Relaxed structures from a DFT study of these cases:
- a Se vacancy with added H near the interface of amorphous Al2O3 on monolayer WSe2
- a Se vacancy near the interface of amorphous Al2O3 on monolayer WSe2

They can include metastable forms and reference structures, such as a clean host or a free molecule. Learned potentials proposed many of the starting structures, and made any amorphous part.

A periodic cell (Al64H9O100Se32W16, charge +1), relaxed in r2SCAN+rVV10:
221
Lattice="13.1978 0 0 0 11.4296 0 0 0 19.3007" pbc="T T T"
Se 4.12 1.073 1.507
Se 7.433 1.08 1.503
Se 10.734 1.071 1.544
Se 2.471 3.916 1.521
Se 5.775 3.915 1.513
Se 0.822 6.782 1.53
Se 4.128 6.758 1.484
Se 7.437 6.77 1.49
Se 10.733 6.805 1.542
Se 2.47 9.644 1.493
Se 5.774 9.645 1.47
Se 9.086 9.649 1.497
Se 12.376 9.657 1.516
Se 0.847 1.058 1.557
Se 9.071 3.935 1.56
Se 12.372 3.955 1.577
W 4.131 8.673 3.135
W 7.419 8.685 3.141
W 2.495 0.108 3.188
W 5.777 0.116 3.158
W 9.067 0.118 3.18
W 12.383 0.115 3.206
W 0.84 2.975 3.216
W 4.124 2.972 3.188
W 7.409 2.966 3.196
W 10.732 2.971 3.215
W 2.492 5.821 3.177
W 5.781 5.828 3.167
W 12.371 5.848 3.219
W 9.075 5.855 3.193
W 0.83 8.699 3.176
W 10.729 8.706 3.189
Se 4.143 1.061 4.85
Se 7.411 1.053 4.85
Se 9.063 3.927 4.845
Se 0.851 6.792 4.836
Se 4.139 6.784 4.825
Se 7.41 6.805 4.837
Se 2.508 9.616 4.823
Se 5.762 9.632 4.8
Se 9.044 9.633 4.819
Se 0.847 1.059 4.865
Se 10.713 1.053 4.866
Se 2.489 3.929 4.872
Se 5.765 3.933 4.855
Se 12.383 3.931 4.886
Se 10.72 6.815 4.87
Se 12.384 9.643 4.862
H 9.356 4.85 6.821
H 1.348 7.442 7.035
H 1.747 10.977 7.082
H 9.704 6.26 7.432
O 12.347 0.523 7.689
O 9.44 5.354 7.676
H 7.427 8.531 7.711
O 6.926 9.36 7.804
O 9.689 10.234 7.791
O 1.484 10.438 7.836
O 1.39 2.202 7.928
O 1.272 7.491 8.004
Al 10.632 0.352 8.087
O 4.199 7.462 8.135
O 9.119 1.118 8.224
O 6.883 6.082 8.199
O 7.001 3.347 8.327
O 6.656 0.512 8.387
O 4.253 1.881 8.416
O 11.637 3.154 8.386
O 11.864 5.98 8.373
O 12.101 8.904 8.358
Al 8.024 10.853 8.383
Al 12.969 2.095 8.471
Al 5.294 8.89 8.522
O 4.363 4.708 8.554
O 4.234 10.277 8.634
Al 12.996 10.485 8.588
Al 5.308 3.253 8.728
Al 12.811 7.317 8.745
Al 7.831 4.863 8.924
Al 5.345 6.269 8.922
Al 5.059 0.387 9.016
Al 10.931 4.617 8.962
Al 2.583 1.958 9.102
Al 8.159 2.236 9.089
Al 2.694 7.264 9.052
Al 10.54 9.391 9.085
Al 2.436 10.229 9.393
O 9.235 3.717 9.469
O 11.338 10.97 9.661
O 5.928 7.961 9.841
O 2.278 5.792 9.899
O 9.699 8.132 9.872
O 2.674 0.426 10.042
O 0.7 10.017 10.041
O 8.319 10.435 10.12
O 13.132 1.659 10.243
Al 3.572 4.562 10.233
O 2.862 8.613 10.219
O 2.439 3.13 10.456
O 0.064 7.339 10.485
O 5.227 3.342 10.555
O 7.728 1.73 10.692
O 7.529 4.931 10.723
O 10.555 5.429 10.66
O 4.89 5.879 10.68
O 5.076 0.588 10.756
Al 0.966 5.902 11.149
Al 8.451 8.9 11.131
Al 11.924 0.646 11.162
O 0.002 4.379 11.26
Al 9.15 4.353 11.308
Al 10.625 7.189 11.295
Al 13.134 9.14 11.393
Al 8.517 0.223 11.475
Al 0.875 2.711 11.528
Al 5.693 7.584 11.521
Al 6.118 1.763 11.598
Al 3.488 0.551 11.687
O 10.205 0.845 11.665
Al 5.95 4.678 11.667
O 11.4 8.787 11.696
O 9.007 7.385 11.979
Al 2.946 8.611 12.018
O 6.829 8.869 12.045
O 10.399 3.387 12.147
Al 11.681 4.639 12.198
O 12.59 10.752 12.261
O 3.557 10.296 12.422
O 1.955 6.131 12.525
O 9.019 10.018 12.495
O 7.019 0.373 12.578
O 1.822 0.948 12.558
O 1.261 8.787 12.562
O 12.505 1.767 12.661
O 6.56 3.226 12.697
O 6.389 6.293 12.683
O 11.597 6.394 12.66
O 4.325 7.726 12.657
O 4.264 1.821 12.83
O 4.467 4.706 13.047
O 1.743 3.393 13.088
O 8.706 5.035 13.143
Al 10.774 9.929 13.079
Al 10.547 1.832 13.235
Al 8.053 6.676 13.188
Al 0.274 0.429 13.498
Al 7.294 9.585 13.633
Al 2.586 5.038 13.746
O 8.696 2.132 13.783
O 12.174 4.213 13.843
Al 4.947 6.417 13.843
Al 2.698 1.897 13.915
Al 5.17 3.148 13.956
Al 7.981 3.725 14.041
O 10.755 0.005 14.064
Al 7.472 0.939 14.171
Al 3.893 10.312 14.159
Al 11.748 6.99 14.298
Al 1.127 8.89 14.305
Al 0.44 3.484 14.4
O 7.834 7.964 14.375
O 10.917 8.612 14.378
O 5.523 9.889 14.649
O 0.445 10.472 14.724
O 7.874 10.798 14.81
O 3.279 0.394 14.89
O 0.894 1.795 14.877
O 6.502 4.259 14.904
O 3.514 6.131 14.861
O 2.825 9.032 14.867
O 6.102 1.745 14.962
O 10.935 2.248 14.995
O 3.617 3.147 14.976
O 0.153 7.564 14.961
O 1.362 4.841 15.071
Al 11.159 3.983 15.327
O 11.017 5.858 15.47
O 5.783 6.906 15.497
Al 10.587 0.578 15.75
O 9.27 4.09 15.825
Al 7.499 7.578 16.117
Al 10.508 8.883 16.125
O 12.742 3.547 16.259
O 8.89 1.134 16.401
Al 4.333 6.373 16.381
Al 5.709 10.082 16.433
O 9.354 7.643 16.533
O 12.193 0.452 16.553
Al 6.553 4.641 16.611
O 9.875 10.414 16.559
Al 0.141 10.503 16.553
Al 8.18 10.839 16.564
Al 3.158 0.456 16.664
Al 6.024 1.697 16.734
Al 0.231 1.784 16.673
Al 3.561 3.42 16.74
Al 0.828 4.749 16.74
Al 9.579 5.875 16.658
Al 2.97 8.898 16.688
Al 0.126 7.737 16.789
O 7.714 5.915 16.913
O 12.093 9.002 16.894
O 7.13 9.156 16.853
Al 8.889 2.754 16.999
O 4.782 4.738 17.033
O 1.283 9.099 17.027
O 4.012 10.322 16.991
O 6.54 0.085 17.114
O 1.454 0.43 17.099
O 4.273 1.81 17.183
O 7.092 3.041 17.294
O 1.962 3.553 17.376
O 3.668 7.537 17.399
O 0.284 6.195 17.493
O 10.43 5.392 18.122
O 10.191 2.82 18.155
H 11.346 5.701 18.154
H 11.72 2.307 18.32
H 10.374 3.783 18.335
O 12.718 2.109 18.402
H 13.099 2.847 18.899

A periodic cell (Al64H9O100Se32W16, charge +1), relaxed in r2SCAN+rVV10:
221
Lattice="13.1978 0 0 0 11.4296 0 0 0 19.3007" pbc="T T T"
Se 3.88 6.608 1.53
Se 2.227 9.492 1.542
Se 5.536 9.497 1.523
Se 0.597 0.909 1.609
Se 3.881 0.919 1.554
Se 7.198 0.934 1.562
Se 10.494 0.942 1.628
Se 2.219 3.764 1.573
Se 5.537 3.766 1.565
Se 8.841 3.79 1.634
Se 0.565 6.629 1.576
Se 7.196 6.621 1.552
Se 10.48 6.654 1.617
Se 8.845 9.499 1.557
Se 12.127 9.504 1.574
Se 12.12 3.809 1.673
W 3.882 2.819 3.234
W 2.238 5.677 3.225
W 5.531 5.682 3.219
W 0.587 8.542 3.226
W 3.89 8.521 3.183
W 7.174 8.538 3.199
W 2.253 11.388 3.237
W 5.536 11.398 3.214
W 8.818 11.389 3.245
W 0.606 2.818 3.282
W 7.173 2.822 3.257
W 10.482 2.842 3.326
W 8.825 5.706 3.273
W 12.13 5.721 3.293
W 10.483 8.556 3.258
W 12.153 11.389 3.267
Se 10.472 0.84 4.928
Se 0.62 0.901 4.922
Se 3.901 0.912 4.901
Se 7.163 0.907 4.913
Se 2.271 3.787 4.926
Se 5.513 3.787 4.906
Se 3.888 6.635 4.877
Se 0.617 6.658 4.912
Se 7.15 6.665 4.901
Se 10.47 6.675 4.949
Se 2.269 9.461 4.866
Se 5.516 9.482 4.858
Se 8.794 9.475 4.887
Se 12.151 9.485 4.921
Se 8.739 3.824 4.958
Se 12.282 3.87 5.019
H 10.74 3.073 5.094
H 1.452 8.256 7.233
H 1.74 11.175 7.176
H 9.574 6.274 7.496
O 12.356 0.574 7.681
H 7.465 8.454 7.772
O 6.993 9.307 7.785
O 9.733 10.258 7.763
O 1.503 10.494 7.82
O 1.424 2.178 7.896
O 9.484 5.425 7.936
O 1.364 7.651 7.982
Al 10.646 0.387 8.09
O 6.893 6.108 8.128
O 4.254 7.489 8.107
O 9.115 1.124 8.217
O 6.626 0.406 8.285
O 11.683 3.231 8.3
O 7.094 3.371 8.312
O 12.067 5.992 8.319
O 12.165 8.96 8.335
O 4.307 1.912 8.391
Al 8.048 10.851 8.37
Al 12.992 2.157 8.451
O 4.416 4.712 8.52
Al 5.346 8.915 8.502
O 4.237 10.276 8.609
Al 13.019 10.557 8.614
Al 5.398 3.273 8.707
Al 12.9 7.379 8.72
Al 10.949 4.732 8.835
Al 7.965 4.945 8.816
Al 5.39 6.285 8.893
Al 5.072 0.388 8.982
Al 2.761 7.316 9.033
Al 2.633 1.991 9.072
Al 8.283 2.324 9.115
Al 10.591 9.415 9.051
Al 2.471 10.254 9.394
O 9.344 3.686 9.535
O 11.374 11.004 9.654
O 2.301 5.829 9.823
O 5.962 7.987 9.832
O 9.778 8.172 9.876
O 2.717 0.461 10.018
O 0.745 10.061 10.042
O 8.377 10.451 10.105
O 13.162 1.71 10.217
Al 3.603 4.599 10.176
O 2.913 8.641 10.224
O 2.48 3.17 10.414
O 5.301 3.35 10.527
O 0.115 7.394 10.476
O 7.741 1.709 10.64
O 10.665 5.481 10.65
O 4.917 5.889 10.646
O 5.113 0.591 10.726
O 7.61 4.993 10.658
Al 1.018 5.949 11.111
Al 8.538 8.929 11.127
Al 11.966 0.698 11.159
Al 9.248 4.414 11.244
O 0.075 4.424 11.259
Al 10.71 7.226 11.288
Al 13.19 9.178 11.394
Al 8.564 0.251 11.451
Al 6.149 1.781 11.55
Al 0.92 2.761 11.506
Al 5.766 7.637 11.513
Al 6.027 4.718 11.588
Al 3.535 0.569 11.667
O 10.248 0.898 11.657
O 11.463 8.832 11.708
O 9.094 7.424 11.982
Al 3.001 8.614 12.018
O 6.911 8.902 12.035
O 10.455 3.442 12.158
Al 11.742 4.691 12.178
O 12.647 10.804 12.251
O 3.612 10.318 12.407
O 1.884 0.979 12.543
O 2.055 6.186 12.462
O 9.084 10.062 12.493
O 7.069 0.405 12.561
O 12.573 1.819 12.641
O 6.615 3.258 12.646
O 6.46 6.324 12.642
O 1.318 8.829 12.561
O 11.686 6.445 12.662
O 4.403 7.76 12.652
O 4.328 1.853 12.797
O 4.534 4.738 13.03
O 1.815 3.434 13.061
O 8.765 5.072 13.127
Al 10.842 9.974 13.079
Al 10.602 1.894 13.229
Al 8.121 6.713 13.173
Al 0.332 0.477 13.481
Al 7.386 9.624 13.62
Al 2.66 5.091 13.705
O 8.749 2.172 13.79
O 12.239 4.26 13.832
Al 5.029 6.438 13.819
Al 2.759 1.933 13.893
Al 5.215 3.183 13.921
Al 7.959 3.735 13.884
O 10.828 0.056 14.057
Al 7.522 0.972 14.147
Al 3.971 10.35 14.136
Al 11.835 7.043 14.295
Al 1.2 8.951 14.3
Al 0.51 3.535 14.371
O 7.918 8.004 14.365
O 11 8.664 14.382
O 5.602 9.933 14.632
O 0.514 10.529 14.719
O 3.591 6.171 14.84
O 7.952 10.849 14.804
O 3.351 0.433 14.868
O 0.961 1.844 14.857
O 6.159 1.785 14.937
O 6.579 4.289 14.865
O 2.901 9.077 14.854
O 11.012 2.298 14.987
O 3.683 3.175 14.957
O 1.433 4.896 15.031
O 0.24 7.62 14.957
Al 11.24 4.041 15.33
O 11.135 5.928 15.49
O 5.876 6.927 15.469
Al 10.666 0.629 15.743
O 9.456 4.159 15.955
Al 7.595 7.616 16.108
Al 10.594 8.924 16.126
O 12.834 3.598 16.251
O 8.996 1.185 16.438
Al 4.422 6.413 16.355
Al 5.794 10.129 16.412
O 9.443 7.685 16.545
O 9.957 10.455 16.548
Al 0.222 10.557 16.548
Al 3.241 0.506 16.641
O 12.269 0.505 16.562
Al 6.654 4.685 16.568
Al 8.267 10.894 16.556
Al 6.109 1.749 16.711
Al 0.301 1.838 16.652
Al 3.652 3.47 16.716
Al 0.923 4.811 16.707
Al 9.694 5.914 16.69
Al 3.057 8.944 16.67
Al 0.214 7.791 16.779
O 7.209 9.198 16.84
O 7.803 5.958 16.905
O 12.181 9.054 16.899
Al 8.999 2.807 17.039
O 4.879 4.778 17.003
O 1.372 9.156 17.022
O 4.095 10.372 16.976
O 6.624 0.135 17.097
O 1.536 0.494 17.087
O 4.357 1.858 17.169
O 7.182 3.089 17.273
O 2.066 3.641 17.367
O 3.769 7.586 17.377
O 0.399 6.252 17.487
O 10.547 5.474 18.176
H 11.467 5.773 18.189
O 10.252 2.862 18.269
O 12.821 2.189 18.406
H 11.82 2.383 18.357
H 10.447 3.827 18.412
H 0.031 2.939 18.86

A periodic cell (Al64H9O100Se32W16, net moment 1 μB), relaxed in r2SCAN+rVV10:
221
Lattice="13.1978 0 0 0 11.4296 0 0 0 19.3007" pbc="T T T"
Se 4.166 1.335 1.504
Se 7.476 1.346 1.486
Se 10.789 1.317 1.532
Se 2.52 4.184 1.506
Se 5.822 4.187 1.49
Se 9.111 4.214 1.504
Se 12.431 4.218 1.524
Se 4.177 7.036 1.477
Se 7.478 7.047 1.47
Se 0.88 7.061 1.507
Se 10.781 7.073 1.505
Se 2.524 9.913 1.492
Se 5.82 9.91 1.465
Se 9.134 9.915 1.472
Se 12.428 9.925 1.501
Se 0.908 1.311 1.56
W 5.822 0.376 3.149
W 10.768 3.259 3.143
W 5.831 6.096 3.149
W 4.179 8.945 3.138
W 7.47 8.956 3.127
W 2.547 0.367 3.194
W 9.122 0.375 3.157
W 12.434 0.368 3.204
W 0.879 3.242 3.194
W 4.177 3.244 3.172
W 7.477 3.254 3.161
W 2.54 6.091 3.161
W 9.123 6.117 3.16
W 12.422 6.115 3.178
W 0.881 8.968 3.166
W 10.777 8.967 3.168
Se 4.195 1.335 4.841
Se 7.462 1.341 4.81
Se 5.829 4.203 4.833
Se 9.124 4.205 4.829
Se 12.411 4.199 4.848
Se 4.19 7.048 4.811
Se 0.889 7.053 4.816
Se 7.47 7.065 4.816
Se 10.767 7.063 4.842
Se 2.551 9.88 4.835
Se 5.822 9.899 4.802
Se 9.116 9.91 4.813
Se 0.893 1.332 4.857
Se 10.759 1.292 4.866
Se 2.531 4.196 4.851
Se 12.416 9.9 4.862
H 8.513 1.595 6.909
H 1.256 7.599 7.036
Al 10.455 0.328 7.197
H 1.507 11.364 7.329
H 9.456 6.206 7.482
O 9.145 1.52 7.658
O 12.112 0.525 7.773
O 6.816 8.941 7.846
H 7.167 8.018 7.875
O 9.516 10.365 7.896
O 1.332 10.582 7.876
O 1.302 2.016 7.971
O 9.363 5.399 7.994
O 1.195 7.659 8.009
O 4.074 7.303 8.129
O 6.747 6.042 8.199
O 6.611 0.17 8.256
O 7.029 3.269 8.306
O 11.901 6.051 8.299
O 11.988 8.993 8.302
O 4.253 1.757 8.407
O 11.693 3.298 8.365
Al 12.846 2.079 8.511
O 4.292 4.534 8.546
Al 5.115 8.724 8.541
Al 7.79 10.377 8.46
O 4.128 10.162 8.59
Al 5.327 3.133 8.734
Al 12.719 7.431 8.726
Al 12.86 10.547 8.715
Al 10.882 4.744 8.846
Al 7.858 4.877 8.841
Al 5.218 6.124 8.944
Al 5.029 0.238 8.974
Al 2.566 7.234 9.037
Al 2.56 1.857 9.096
Al 8.296 2.271 9.064
Al 10.499 9.535 9.155
Al 2.337 10.178 9.378
O 9.282 3.624 9.56
O 2.119 5.737 9.8
O 5.72 7.853 9.91
O 11.429 10.831 9.909
O 9.794 8.182 9.956
O 2.666 0.349 10.066
Al 3.395 4.528 10.149
O 0.674 9.931 10.071
O 2.813 8.544 10.22
O 8.255 10.269 10.17
O 13.072 1.614 10.272
O 2.403 3.057 10.428
O 7.769 1.505 10.517
O 5.369 3.126 10.524
O 13.15 7.328 10.493
O 5.097 0.435 10.723
O 7.525 4.903 10.675
O 10.601 5.411 10.68
O 4.758 5.664 10.666
Al 0.866 5.874 11.123
Al 11.896 0.578 11.218
Al 8.535 8.804 11.22
Al 9.179 4.346 11.266
O 13.178 4.322 11.284
Al 10.709 7.149 11.329
Al 8.54 0.116 11.476
Al 6.171 1.661 11.475
Al 0.817 2.658 11.531
Al 13.103 9.133 11.455
Al 5.929 4.561 11.589
Al 5.698 7.574 11.594
Al 3.502 0.446 11.691
O 10.18 0.803 11.733
O 11.427 8.716 11.885
O 9.057 7.287 12.012
Al 2.926 8.518 12.014
O 6.875 8.791 12.086
O 10.37 3.347 12.18
Al 11.66 4.581 12.214
O 12.607 10.717 12.347
O 1.971 6.043 12.435
O 3.576 10.193 12.427
O 7.052 0.345 12.541
O 9.046 9.954 12.547
O 1.828 0.834 12.591
O 6.579 3.122 12.649
O 6.377 6.218 12.641
O 1.256 8.716 12.591
O 12.514 1.73 12.704
O 11.641 6.327 12.709
O 4.308 7.637 12.677
O 4.247 1.726 12.813
O 4.479 4.593 13.039
O 1.73 3.308 13.073
O 8.685 4.964 13.14
Al 8.044 6.594 13.186
Al 10.793 9.869 13.18
Al 10.533 1.801 13.279
Al 0.284 0.379 13.545
Al 2.565 4.959 13.698
Al 7.316 9.486 13.692
O 8.69 2.074 13.837
Al 4.95 6.283 13.825
Al 2.692 1.804 13.912
Al 5.149 3.032 13.912
Al 7.894 3.629 13.911
O 12.154 4.144 13.863
O 10.761 11.385 14.126
Al 7.465 0.868 14.153
Al 3.903 10.225 14.164
Al 11.762 6.949 14.339
Al 1.133 8.845 14.333
Al 0.42 3.401 14.391
O 7.847 7.867 14.398
O 10.914 8.556 14.475
O 5.542 9.807 14.652
O 3.502 6.038 14.829
O 0.457 10.418 14.78
O 7.882 10.743 14.823
O 3.293 0.304 14.901
O 0.909 1.73 14.9
O 6.089 1.657 14.942
O 6.496 4.172 14.868
O 2.834 8.96 14.888
O 10.933 2.199 15.035
O 3.615 3.046 14.959
O 1.353 4.772 15.037
O 0.171 7.521 14.999
Al 11.162 3.941 15.364
O 11.059 5.826 15.524
O 5.789 6.79 15.478
Al 10.611 0.535 15.804
O 9.355 4.07 15.942
Al 7.514 7.492 16.145
Al 10.521 8.813 16.215
O 12.75 3.496 16.266
Al 4.322 6.284 16.349
Al 5.723 10.016 16.44
O 8.917 1.079 16.459
O 12.221 0.417 16.608
Al 6.553 4.577 16.572
O 9.353 7.577 16.597
O 9.886 10.354 16.606
Al 0.162 10.459 16.606
Al 8.198 10.796 16.585
Al 3.175 0.38 16.673
Al 6.035 1.635 16.719
Al 0.277 1.758 16.722
Al 3.56 3.33 16.714
Al 0.841 4.687 16.715
Al 9.609 5.808 16.715
Al 2.984 8.828 16.705
Al 0.153 7.684 16.828
O 7.712 5.84 16.926
O 7.133 9.082 16.853
Al 8.906 2.712 17.028
O 4.772 4.651 17
O 12.114 8.942 16.967
O 4.032 10.247 17.005
O 6.551 0.024 17.112
O 1.48 0.378 17.136
O 1.307 9.049 17.07
O 4.287 1.736 17.177
O 7.094 2.983 17.265
O 1.945 3.437 17.328
O 3.678 7.449 17.38
O 0.354 6.133 17.503
O 10.179 2.784 18.221
O 10.47 5.379 18.194
H 11.387 5.682 18.219
H 11.708 2.284 18.334
O 12.712 2.117 18.426
H 10.375 3.746 18.386
H 13.058 2.879 18.915

A periodic cell (Al64H9O100Se32W16, net moment 1 μB), relaxed in r2SCAN+rVV10:
221
Lattice="13.1978 0 0 0 11.4296 0 0 0 19.3007" pbc="T T T"
Se 6.909 9.546 1.438
Se 1.946 1 1.472
Se 5.245 0.997 1.456
Se 8.56 0.995 1.485
Se 3.599 3.833 1.495
Se 6.922 3.841 1.497
Se 1.947 6.681 1.477
Se 5.258 6.679 1.466
Se 8.563 6.69 1.487
Se 11.853 6.69 1.505
Se 0.3 9.55 1.469
Se 3.597 9.553 1.453
Se 10.206 9.561 1.468
Se 11.819 0.963 1.553
Se 0.303 3.859 1.562
Se 10.22 3.857 1.579
W 0.333 0.017 3.143
W 3.602 0.034 3.126
W 6.881 0.016 3.106
W 3.608 5.747 3.148
W 1.959 8.589 3.131
W 5.257 8.599 3.111
W 8.564 8.613 3.132
W 11.838 8.601 3.146
W 10.173 0.009 3.181
W 1.957 2.883 3.183
W 5.264 2.89 3.153
W 8.556 2.884 3.19
W 11.852 2.884 3.22
W 6.902 5.743 3.159
W 0.312 5.76 3.19
W 10.204 5.78 3.188
Se 11.859 0.943 4.807
Se 1.971 0.968 4.826
Se 5.253 0.97 4.799
Se 8.509 0.96 4.814
Se 3.618 3.843 4.83
Se 6.891 3.851 4.841
Se 1.979 6.706 4.828
Se 5.254 6.713 4.81
Se 8.531 6.728 4.827
Se 0.307 9.536 4.793
Se 10.198 9.53 4.837
Se 3.615 9.552 4.788
Se 6.899 9.556 4.767
Se 0.324 3.852 4.873
Se 10.195 3.859 4.858
Se 11.857 6.722 4.853
H 10.133 1.9 6.171
H 1.357 11.144 7.125
H 0.886 8.426 7.364
H 9.114 6.278 7.52
H 7.004 8.73 7.632
Al 10.42 1.576 7.728
O 9.034 9.94 7.686
O 6.402 9.469 7.815
O 1.103 10.528 7.824
O 12 0.706 7.853
O 1.114 2.341 7.987
O 9.059 5.422 7.953
O 0.87 7.662 7.962
O 6.433 6.018 8.138
O 3.801 7.477 8.091
O 11.741 8.986 8.188
O 11.227 3.103 8.35
O 6.667 3.338 8.301
O 11.684 5.897 8.343
O 8.903 1.057 8.372
O 3.961 1.894 8.422
Al 7.751 10.865 8.411
O 6.429 0.629 8.465
Al 4.869 8.902 8.54
Al 12.738 2.187 8.604
O 3.946 4.694 8.574
O 3.879 10.349 8.639
Al 12.383 7.394 8.693
Al 12.548 10.576 8.653
Al 4.988 3.297 8.763
Al 7.54 4.878 8.819
Al 10.489 4.73 8.885
Al 4.949 6.276 8.911
Al 10.161 9.552 8.922
Al 4.793 0.416 9.023
Al 2.286 7.351 8.988
Al 2.318 2.026 9.143
Al 7.748 2.155 9.087
Al 2.077 10.304 9.392
O 8.907 3.621 9.492
O 1.805 5.888 9.807
O 5.509 7.932 9.828
O 11.121 10.833 9.81
O 9.609 8.277 9.97
O 0.389 9.996 10.005
O 2.317 0.493 10.07
Al 3.103 4.688 10.204
O 2.55 8.66 10.188
O 8.002 10.452 10.17
O 12.798 1.741 10.322
O 2.115 3.201 10.489
O 12.722 7.383 10.488
O 4.99 3.287 10.56
O 7.413 1.739 10.747
O 7.215 4.968 10.666
O 10.263 5.44 10.663
O 4.483 5.846 10.675
O 4.754 0.577 10.766
Al 11.58 0.602 11.147
Al 0.531 5.974 11.12
Al 8.252 8.925 11.14
Al 8.84 4.343 11.224
O 12.86 4.406 11.287
Al 10.435 7.258 11.313
Al 12.782 9.257 11.421
Al 8.209 0.252 11.496
Al 5.397 7.626 11.522
Al 5.792 1.778 11.594
Al 0.537 2.754 11.595
Al 5.631 4.683 11.6
Al 3.167 0.581 11.699
O 9.9 0.846 11.735
O 8.763 7.397 11.971
Al 2.63 8.637 11.984
O 11.15 8.823 11.997
O 6.568 8.86 12.02
O 10.057 3.399 12.162
Al 11.324 4.656 12.207
O 12.429 10.865 12.231
O 1.648 6.132 12.427
O 3.23 10.322 12.416
O 0.95 8.79 12.541
O 6.702 0.366 12.611
O 1.532 1.008 12.584
O 6.074 6.306 12.64
O 4.013 7.757 12.639
O 8.69 10.024 12.57
O 12.205 1.839 12.742
O 6.24 3.249 12.694
O 11.302 6.396 12.704
O 3.965 1.849 12.835
O 1.434 3.436 13.112
O 4.149 4.724 13.066
O 8.382 5.052 13.136
Al 7.754 6.696 13.143
Al 10.376 9.886 13.242
Al 10.262 1.871 13.257
Al 13.181 0.476 13.5
Al 7.024 9.605 13.608
Al 2.255 5.088 13.712
O 8.379 2.149 13.821
Al 4.637 6.426 13.814
Al 2.398 1.933 13.935
Al 7.594 3.72 13.915
O 11.829 4.234 13.866
Al 4.849 3.174 13.957
Al 3.586 10.33 14.146
O 10.482 11.422 14.13
Al 7.163 0.943 14.195
Al 11.423 7.023 14.334
Al 0.812 8.929 14.282
Al 0.11 3.517 14.404
O 7.542 7.965 14.367
O 10.544 8.601 14.526
O 5.216 9.905 14.633
O 0.143 10.509 14.74
O 3.189 6.177 14.837
O 7.572 10.8 14.84
O 2.983 0.413 14.89
O 0.618 1.839 14.906
O 6.202 4.258 14.899
O 2.511 9.058 14.857
O 5.785 1.749 14.972
O 10.621 2.265 15.037
O 3.319 3.155 15.001
O 13.036 7.619 14.973
O 1.038 4.894 15.052
Al 10.847 4.016 15.365
O 10.741 5.901 15.539
O 5.481 6.907 15.464
Al 10.293 0.6 15.797
O 9.039 4.143 15.944
Al 7.197 7.582 16.108
O 12.455 3.583 16.266
Al 10.198 8.887 16.258
O 8.584 1.144 16.421
Al 4.033 6.388 16.352
Al 5.411 10.098 16.408
O 11.905 0.485 16.606
Al 6.264 4.648 16.597
O 9.028 7.658 16.63
O 9.571 10.435 16.65
Al 13.056 10.534 16.572
Al 7.875 10.852 16.589
Al 2.869 0.473 16.659
Al 5.725 1.709 16.74
Al 13.147 1.814 16.664
Al 0.542 4.797 16.729
Al 9.285 5.888 16.718
Al 2.678 8.913 16.668
Al 3.274 3.444 16.755
Al 13.038 7.774 16.8
O 7.396 5.93 16.929
O 6.811 9.158 16.852
Al 8.602 2.767 17.006
O 4.493 4.76 17.023
O 11.808 9.032 16.973
O 1.002 9.131 17.041
O 3.718 10.337 16.982
O 6.235 0.094 17.13
O 1.17 0.458 17.108
O 3.974 1.826 17.207
O 6.795 3.051 17.295
O 1.688 3.633 17.398
O 3.383 7.554 17.383
O 0.027 6.238 17.514
O 9.902 2.804 18.177
O 10.139 5.446 18.203
H 11.056 5.751 18.209
H 10.088 3.766 18.335
O 12.534 2.208 18.402
H 11.537 2.369 18.36
H 12.947 2.967 18.848
